Simulation summary

Calculations on ThTe3 (space group P21/m, No. 11) with HSE06+D3 yield a calculated minimum direct band gap of 0.80 eV, a ρ of 7.74 g/cm3 and a decomposition energy (negative if stable) of 12 meV atom⁻¹. Experimentally, it has a density of 7.44 g/cm³ (monoclinic, X-ray).

Calculations on C36 MgNi2 (space group P63/mmc, No. 194) with r2SCAN+rVV10 yield a ρ of 6.19 g/cm3, a decomposition energy (negative if stable) of -67 meV atom⁻¹, an energy of cohesion of 4.03 eV/atom and a N(E_F) of 0.75 per eV per atom.

With HSE06 with spin-orbit coupling where it matters, averaged at 300 K, over all directions, we obtain for Mg2GeO4 (space group Fd-3m, No. 227) a direction-averaged hole mass from HSE06 of 2.68 m₀.

Calculations on La3OsSi2 (space group Pnma, No. 62) with DFT (r2SCAN) yield a shear modulus μ of 23 GPa and a Young modulus of 60 GPa.

Calculations on the (111) surface of Cs2LiTbCl6 (space group Fm-3m) with DFT (r2SCAN) (remark: 4f levels left out) yield an E_vac − E_VBM of 6.7 eV.

With at 0 K, r2SCAN, we obtain for defect chalcopyrite HgGa2Se4 a largest linear electro-optic coefficient at constant strain of 6.73 pm/V, a maximum ratio of clamped n³r to the dielectric constant in the field direction of 11.02 pm/V and a maximum clamped electro-optic figure of merit n³r of 138.5 pm/V.

Calculations on Cd(C5H3O2N2)(N3) (space group P21/c, No. 14) with r2SCAN, of the electrons alone, at long wavelengths yield a n_max − n_min of 0.244 and a refraction index of 1.707.

With DFT (r2SCAN), we obtain for TaMn3Pd12 (space group P4/mmm) a compression modulus of 173 GPa.